1. monoclinic HfO2(-111), OH-terminated with 2.3 terminal and 2.3 bridging groups per nm², where F substitutes for OH at 3.1 per nm², recoil ejection of Hf from the surface, kick along the outward normal to the Hf atom, which has 6 Hf-O and 1 Hf-F bonds to the surface and lies 2.01 Å below the highest atom, 1.31 nm² cell at 0 K, one trajectory after a recoil of 24.01 eV, the departing fragment being the kicked atoms with any ligands that hung on them, less any that have broken away: r2SCAN molecular dynamics rise of the departing fragment (at 124.3 fs) 3.50 Å, rise of the departing fragment (at 163.87 fs) 4.02 Å, rise of the departing fragment (at 193.87 fs) 4.50 Å, rise of the departing fragment (at 225.98 fs) 5.01 Å
2. pristine W(110) after an uptake of 21.2 H atoms nm⁻², recoil ejection of W from the surface, kick along the outward normal to the W atom, which has 10 W-W and 4 W-H bonds to the surface and lies 1.21 Å below the highest atom, 0.85 nm² cell at 0 K, one trajectory after a recoil of 10.82 eV, the departing fragment being the kicked atoms with any ligands that hung on them, less any that have broken away: r2SCAN molecular dynamics rise of the departing fragment (at 216.29 fs) 3.50 Å, rise of the departing fragment (at 308.64 fs) 4.01 Å, rise of the departing fragment (at 387.36 fs) 4.51 Å, rise of the departing fragment (at 468.47 fs) 5.01 Å
3. pristine Al(111) after an uptake of 14.5 Cl atoms nm⁻², recoil ejection of Cl from the surface, kick along the outward normal to the Cl atom, which has 1 Cl-Al bond to the surface and is outermost, 0.83 nm² cell at 0 K, one trajectory after a recoil of 4.307 eV, the departing fragment being the kicked atoms with any ligands that hung on them, less any that have broken away: r2SCAN molecular dynamics rise of the departing fragment (at 254.03 fs) 3.55 Å, rise of the departing fragment (at 347.09 fs) 4.00 Å
4. initially bare monoclinic ZrO2(-111), then modified (O replaced by 2 F: 6.8 per nm²), recoil ejection of ZrF from the surface, kick along the outward normal to the group ZrF as a whole with ligands that it shared with its neighbours, which has 4 Zr-O, 3 Zr-F and 1 F-Zr bonds to the surface and whose Zr lies 2.95 Å below the highest atom, 1.33 nm² cell at 0 K, one trajectory after a recoil of 14.21 eV, the departing fragment being the kicked atoms with any ligands that hung on them, less any that have broken away: r2SCAN molecular dynamics (remark: may be off, as the trajectory didn't conserve energy well) rise of the departing fragment (at 107.62 fs) 3.51 Å, rise of the departing fragment (at 136.34 fs) 4.02 Å, rise of the departing fragment (at 175.34 fs) 4.51 Å, rise of the departing fragment (at 217.34 fs) 5.02 Å, rise of the departing fragment (at 253.34 fs) 5.51 Å
5. a-InGaZnO4 with OH (reconstructed), OH → F at 3.4 nm⁻², recoil ejection of InF from the surface, outward normal recoil of the entire InF group, E = 8.959 eV (4 In-O + 1 In-F bonds to the substrate, In depth 1.99 Å from the topmost atom), 1.16 nm² lateral cell, 0 K, 1 trajectory, ejected fragment = kicked atoms + ligands carried along − any that split off: r2SCAN molecular dynamics (remark: may be off, as the trajectory didn't conserve energy well; a learned potential made the glass) rise of the departing fragment (at 14.8 fs) 0.52 Å, rise of the departing fragment (at 31.3 fs) 1.04 Å, rise of the departing fragment (at 47.8 fs) 1.50 Å, rise of the departing fragment (at 70.3 fs) 2.03 Å, rise of the departing fragment (at 95.8 fs) 2.51 Å, rise of the departing fragment (at 133.3 fs) 3.01 Å
6. initially clean Si(100)-p(2×2) (asymmetric dimers) with 8.5 Br/nm² added, recoil ejection of Br from the surface, kick along the outward normal to the Br atom, which has 1 Br-Si bond to the surface and is outermost, 1.18 nm² cell at 0 K, one trajectory after a recoil of 3.668 eV, the departing fragment being the kicked atoms with any ligands that hung on them, less any that have broken away: r2SCAN molecular dynamics rise of the departing fragment (at 17.47 fs) 0.51 Å, rise of the departing fragment (at 38.66 fs) 1.03 Å, rise of the departing fragment (at 66.48 fs) 1.54 Å, rise of the departing fragment (at 126.1 fs) 2.00 Å, rise of the departing fragment (at 233.42 fs) 2.54 Å, rise of the departing fragment (at 281.12 fs) 3.02 Å